First-principles data

2×2 In adatom structure of clean InN(0001), reaction C3H8(g) → CH(CH3)2* + H* (dissociative adsorption; CH(CH3)2 goes to the In adatom and H to the In rest atom) at an adatom and the nearest rest atom (bare In and bare In), surface supercell of 1.30 nm²; r2SCAN+rVV10; d(C–In) at the TS (bond formed): 2.54 Å; d(H–In) at the TS (bond formed): 2.13 Å; transition-state interatomic distance of the C–H bond broken in the reaction: 1.68 Å; lower bound on the TS imaginary frequency: 1181 1/cm